Q: What does r2SCAN on HSE06 geometries give for a vacancy of Si next to interstitial F in diamond cubic Si (Fd-3m) (charge -1, spin 1, about C3v symmetry, nucleus: Si with 4 Si at 2.36 to 2.37 Å, 2.36 Å from the atom with the most spin, mean of 6 alike) (remark: rough, as it's sensitive to the k-mesh; the isotropic part lacks core polarization)?
A: The Fermi-contact hyperfine coupling a for silicon-29 is -5.51 MHz and the axial component b of the ²⁹Si hyperfine tensor (A∥ = a + 2b) is -1.65 MHz.